DFT results

the reaction Ru(CO)5* → Ru(CO)4* + CO* on Al-terminated RuAl(100) precovered with 5.0 C2H5 per nm² (1.61 nm² cell) was studied in rev-vdW-DF2, where its Ru-C distance in the transition state (breaking bond) equals 2.68 Å, its magnitude of the transition state's imaginary frequency (rigid slab) equals 51 cm-1, its net Bader charge on the adsorbate in the transition state equals -3.75 e and its zero-point correction to the forward barrier equals -0.03 eV.